Calculated properties

Calculations on the gas-phase dissociation TeH(hmds) → Te(hmds) + H (hmds: bis(trimethylsilyl)amido) with r2SCAN-D4//ωB97X-D3(BJ) (remark: not checked against measurements) yield a bond dissociation energy at 0 K of 2.48 eV. Calculations on the gas-phase dissociation CrCp(NH2) → CrCp + NH2 with B2GP-PLYP-D3(BJ)//ωB97X-D3(BJ) (remark: not checked against measurements) yield a bond dissociation energy at 0 K of 3.65 eV. With ωB97M-V//ωB97X-D3(BJ), we obtain for the gas-phase dissociation Ir(iPr-amd)(C2H4) → Ir(iPr-amd) + C2H4 (iPr-amd: N,N'-diisopropylacetamidinato) (remark: not checked against measurements) a bond dissociation energy at 0 K of 2.54 eV. With CCSD(T)//ωB97X-D3(BJ), we obtain for the gas-phase dissociation BCl2(dmae) → BCl2 + dmae (dmae: 2-dimethylaminoethoxo) (remark: not checked against measurements) a bond dissociation energy at 0 K of 6.51 eV. Calculations on the gas-phase dissociation Ti(NHMe)(NMe2)3 → Ti(NMe2)3 + NHMe with B2GP-PLYP-D3(BJ)//ωB97X-D3(BJ) (remark: not checked against measurements) yield a bond dissociation energy at 0 K of 3.79 eV. With B2GP-PLYP-D3(BJ)//ωB97X-D3(BJ), we obtain for cleavage of the Co(CO)(NO)–O(THF) dative bond in gas-phase Co(CO)(NO)(thf), giving Co(CO)(NO) + THF (thf: tetrahydrofuran) (remark: not checked against measurements) a bond dissociation energy at 0 K of 0.57 eV. With r2SCAN-D4//ωB97X-D3(BJ), we obtain for the gas-phase dissociation ScEt2(OH) → ScEt(OH) + C2H5 (remark: not checked against measurements) a bond dissociation energy at 0 K of 2.63 eV. Calculations on the gas-phase dissociation Mn(OH)(hfac) → Mn(OH) + hfac (hfac: hexafluoroacetylacetonato) with B2GP-PLYP-D3(BJ)//ωB97X-D3(BJ) (remark: not checked against measurements) yield a bond dissociation energy at 0 K of 4.89 eV.